We ran PET-OMat-S (machine-learned potential) on the (010) Fe4ZnGa surface in C2/m (4.0 Å film) and found that its surface energy σ is 1.86 J/m^2.
When the (11-20) YSc2Pd4Zn surface in R-3m (6.8 Å film) is calculated with DFT (r2SCAN), the theoretical band gap E_g is 0.00 eV.
When the (010) Zn2HfO4 surface in Pbam (14.4 Å film) is calculated with DFT (r2SCAN), the spectral absorptance of the suspended film at a wavelength of 589 nm is 0.000 % and the spectral absorptance of the suspended film at a wavelength of 193 nm is 22.95 %.
When MgSc4AgZn2 in R-3m is calculated with DFT-PBEsol, the density of states within about 0.4 eV of the Fermi energy is 0.928 states/eV per atom.
We ran HISS on a (010) slab of bismuth vanadate (BiVO4) in Pbcn (5.9 Å film) and found that its theoretical band gap E_g is 4.73 eV.
When the (100) surface of Zn2CdTe3 in Cmc21 (13.1 Å film) is calculated with hybrid DFT (HSE06), the theoretical band gap E_g is 2.52 eV.
We ran MS0 on the (100) MnCr2TeO8 surface in Cmmm (9.5 Å film) (remark: not the ground state) and found that its density of states within about 0.2 eV of the Fermi energy is 0.152 states/eV per atom, its DOS spin polarization near E_F is 98.76 % and its highest spin moment of any atom is 2.781 Bohr magnetons.
When a neutral Ti vacancy (site 3 of 3) in H2Ti6O13 in C2/m (42-atom cell, from the pure elements) is calculated with MS1 (remark: doubtful: it includes the strain energy of another functional's geometry), the energy of formation is 12.97 eV.
We ran SCAN+rVV10 on the (010) Hf2CuGe surface in P2_1/m (5.6 Å film) and found that its density of states within about 0.2 eV of the Fermi energy is 0.827 states/eV per atom.
When a two-dimensional (2D) nanosheet of InGeTe in R-3m (1 layer) is calculated with HSE12, the theoretical band gap E_g is 1.00 eV.
We ran SevenNet-0 (machine-learned potential) on BaSrZn2O4 in Amm2 (remark: doubtful: the cell and its end members may not have kept one structure) and found that its mixing enthalpy with respect to Cmcm BaZnO2 and Cmcm SrZnO2 is 9.990 meV per atom.
We ran MS1 on ZrIr2Ni in P4/mmm (remark: doubtful: it includes the strain energy of another functional's geometry) and found that its heat of formation is -0.62 eV atom⁻¹.
When the (100) InAl4Sb5 surface in I-4 (19.7 Å film) is calculated with DFT (r2SCAN) (remark: doubtful: it includes the strain energy of another functional's geometry), the surface energy σ is 0.98 J/m^2.
We ran DFT (r2SCAN) on a F dopant on an O site (site 3 of 4) in dolerophanite (Cu2SO5) (1 in 20) and found that its ΔE_sub is -0.12 eV.
We ran DFT-PBEsol on the neutral O interstitial in Ag5InF8 in I-4 (28-atom cell, from the pure elements) and found that its energy of formation is 1.46 eV.
We ran HLE16 on a two-dimensional (2D) nanosheet of aluminum thiophosphate (AlPS4) in C2/m (2 layers) and found that its ionisation energy is 7.83 eV.